HgZnCdMgS4 (I-4, tetragonal) by WC (remark: doubtful: it includes the strain energy of another functional's geometry) → ΔH_mix relative to MgCdHg2S4 (I-42m) and MgCdZn2S4 (I-42m) -12.04 meV/atom